Calculated properties

Compound	System	Theory	Remark	Result
amorphous InGaZnO4 of low density (5.53 g/cm³)	O atom (bonded to 2 In and 1 Ga; 3.75 Å from the defect) at an O vacancy (charge 0; the missing O was bonded to 2 In and 1 Ga; nearest metals In at 1.9 Å, In at 2.0 Å, Ga at 2.9 Å, Zn at 3.9 Å and Zn at 4.0 Å)	r2SCAN meta-GGA	such values missed their lab check; a learned potential made the glass	¹⁷O NMR quadrupolar coupling parameter C_Q 5.21 MHz; asymmetry η_Q of the quadrupole coupling tensor 0.31
C2H2 adsorbed on OH-terminated amorphous SiO2 (4.1 OH nm⁻²)	coverage 0.69 per nm², reacted: 1 of its C on 1 O, 1 of its C on 1 Si, inserted into a surface bond, and in the surface 1 Si-O bond opened	RPBE-D3//r2SCAN+rVV10	the same calculation in r2SCAN+rVV10 missed its lab check; one small patch, and a learned potential made the glass; the surface is metastable, as it has a lower form; other products may be lower	energy of reactive adsorption from the gas phase, negative for exothermic adsorption -1.32 eV
isolated slab with 8 metal-atom layers built from bulk P42/nmc HfO2 in the (100) orientation	indexed on a 3.6 × 3.6 × 5.2 Å cell, with 1 HCl taken up on each face per 37 Å² cell	r2SCAN+rVV10	not checked against measurements	average bond length in cation layer 1 from the surface (averaged over both surfaces) 2.122 Å; average bond length in cation layer 2 from the surface (averaged over both surfaces) 2.152 Å; average bond length in cation layer 3 from the surface (averaged over both surfaces) 2.134 Å; average bond length in cation layer 4 from the surface (averaged over both surfaces) 2.142 Å
clean Ru(0001)	reaction [C4H7O]* + Ru(tmm)(CO)3 → [C4H7O]Ru(tmm)(CO)2* + CO (Ru(tmm)(CO)3 = tricarbonyl(trimethylenemethane)ruthenium) at a full inhibitor layer of butanal (bound by butanal → C4H7O* + ½ H2; 3.8 per nm²), less one molecule per cell,, 1.57 nm² cell, gas at 10 Pa	transition-state theory on r2SCAN+rVV10	not checked against measurements; from a constrained structure, not a true saddle; with estimated vibrations	log10(k_−1/s⁻¹) for the reverse step at 250 °C 7.6; decadic logarithm of the reaction probability per incident molecule at 250 °C -0.7